DFT results

## La3Pd3Ge [No. 44], (010) surface, 8.6 Å slab
r2SCAN+SOC results
electronic DOS in a window of about ±0.2 eV centered on the Fermi energy: 0.688 states/eV per atom

## TiTa6Nb2 [P-3m1], (10-10) surface, 8.0 Å film
BEEF-vdW results
electronic DOS in a window of about ±0.2 eV centered on the Fermi energy: 1.529 states/eV per atom

## Ca2ScPd3 [No. 123], (110) surface, 9.5 Å slab
DFT (r2SCAN) results
electronic DOS in a window of about ±0.2 eV centered on the Fermi energy: 0.429 states/eV per atom

## Ca2Cu2Ga [No. 71]
hybrid DFT (HSE06) results
electronic DOS in a window of about ±0.2 eV centered on the Fermi energy: 0.348 states/eV per atom

## NbWSi2C4 [No. 156], (11-20) surface, 4.7 Å slab
vdW-DF2 results
electronic DOS in a window of about ±0.2 eV centered on the Fermi energy: 0.238 states/eV per atom

## Ti3Ir2In3 [No. 189], (10-10) surface, 6.3 Å slab
DFT (PBEsol) results
electronic DOS in a window of about ±0.2 eV centered on the Fermi energy: 0.807 states/eV per atom

## NbAu2 [No. 191], (11-20) surface, 9.2 Å slab
r2SCAN+SOC results
electronic DOS in a window of about ±0.2 eV centered on the Fermi energy: 0.889 states/eV per atom

## Pd6Ge2S [No. 189], (10-10) surface, 12.0 Å slab
HSE12s results
electronic DOS in a window of about ±0.2 eV centered on the Fermi energy: 0.343 states/eV per atom

## PtPd2Au [No. 166], (10-10) surface, 8.0 Å slab
optB88-vdW results
electronic DOS in a window of about ±0.2 eV centered on the Fermi energy: 1.509 states/eV per atom

## TaPd2Cu [I4/mmm], (100) surface, 7.7 Å film
mBEEF results
electronic DOS in a window of about ±0.2 eV centered on the Fermi energy: 0.751 states/eV per atom

## MnFe4PtNi2 [No. 8], (010) surface, 6.8 Å slab
hybrid DFT (HSE06) results
electronic DOS in a window of about ±0.2 eV centered on the Fermi energy: 0.211 states/eV per atom
near-EF spin polarization: -1.16 %
largest atomic spin magnetic moment: 4.329 Bohr magnetons

## L10 VRh, (101) surface, 4.3 Å slab
WC results
remark: doubtful: the cells may differ in a second way, such as a distortion that only some of them made, so their differences needn't come from the stated change
electronic DOS in a window of about ±0.2 eV centered on the Fermi energy: 1.748 states/eV per atom

## AgGa3Al [P63mc], (10-10) surface, 7.7 Å film
DFT (r2SCAN) results
electronic DOS in a window of about ±0.2 eV centered on the Fermi energy: 0.327 states/eV per atom

## W7Ni6 [No. 166], (10-11) surface, 8.1 Å slab
r2SCAN+rVV10 results
electronic DOS in a window of about ±0.2 eV centered on the Fermi energy: 0.947 states/eV per atom

## La6AlTe2 [No. 189]
HISS results
electronic DOS in a window of about ±0.2 eV centered on the Fermi energy: 1.075 states/eV per atom

## MgVN2 [No. 166], (10-10) surface, 5.8 Å slab
DFT (PBEsol) results
electronic DOS in a window of about ±0.2 eV centered on the Fermi energy: 0.243 states/eV per atom
near-EF spin polarization: 15.20 %
largest atomic spin magnetic moment: 0.787 Bohr magnetons

## SrCa3Cu4 [No. 156], (11-20) surface, 6.2 Å slab
DFT (PBEsol) results
remark: doubtful
electronic DOS in a window of about ±0.2 eV centered on the Fermi energy: 0.659 states/eV per atom

## PtPd8Sn2 [No. 71], (001) surface, 11.8 Å slab
DFT-LDA results
electronic DOS in a window of about ±0.2 eV centered on the Fermi energy: 0.606 states/eV per atom

## Ni8Al [No. 139], (001) surface, 5.2 Å slab
DFT (r2SCAN) results
electronic DOS in a window of about ±0.2 eV centered on the Fermi energy: 1.256 states/eV per atom
near-EF spin polarization: -68.92 %
largest atomic spin magnetic moment: 0.730 Bohr magnetons

## SrMg2PtGe [I4mm], (100) surface, 6.6 Å film
DFT (r2SCAN) results
electronic DOS in a window of about ±0.2 eV centered on the Fermi energy: 0.529 states/eV per atom

## Ta3Al [No. 63], (001) surface, 9.3 Å slab
r2SCAN+SOC results
electronic DOS in a window of about ±0.2 eV centered on the Fermi energy: 0.744 states/eV per atom

## YFePdSi2 [No. 119]
hybrid DFT (HSE06) results
electronic DOS in a window of about ±0.2 eV centered on the Fermi energy: 0.254 states/eV per atom

## W3Mo2 [No. 69], (010) surface, 4.5 Å slab
DFT (PBEsol) results
electronic DOS in a window of about ±0.2 eV centered on the Fermi energy: 0.990 states/eV per atom

## Hf2ZrC2N [No. 156]
rVV10 results
electronic DOS in a window of about ±0.2 eV centered on the Fermi energy: 0.168 states/eV per atom

## Pt4PdCu4 [No. 139], (110) surface, 11.3 Å slab
DFT (r2SCAN) results
electronic DOS in a window of about ±0.2 eV centered on the Fermi energy: 0.810 states/eV per atom

## Sn5BiSb4 [I4/mmm]
BLYP results
electronic DOS in a window of about ±0.2 eV centered on the Fermi energy: 0.580 states/eV per atom

## IrRh4 [No. 87], (110) surface, 8.5 Å slab
DFT-LDA results
electronic DOS in a window of about ±0.2 eV centered on the Fermi energy: 1.471 states/eV per atom

## Nb2Sn3 [No. 64], (001) surface, 14.2 Å slab
hybrid DFT (HSE06) results
electronic DOS in a window of about ±0.2 eV centered on the Fermi energy: 0.453 states/eV per atom

## FeCo4Pt [P6/mmm], (10-10) surface, 13.8 Å film
DFT (PBEsol) results
electronic DOS in a window of about ±0.2 eV centered on the Fermi energy: 0.888 states/eV per atom
near-EF spin polarization: -63.88 %
largest atomic spin magnetic moment: 2.712 Bohr magnetons

## Sc2W2C3 [No. 12], (001) surface, 15.5 Å slab
DFT (PBEsol) results
electronic DOS in a window of about ±0.2 eV centered on the Fermi energy: 0.498 states/eV per atom

## Mo2As3 [No. 11], (100) surface, 12.0 Å slab
TM results
electronic DOS in a window of about ±0.2 eV centered on the Fermi energy: 0.388 states/eV per atom

## CaHf4Zn5 [No. 123], (110) surface, 4.7 Å slab
DFT (PBEsol) results
electronic DOS in a window of about ±0.2 eV centered on the Fermi energy: 1.206 states/eV per atom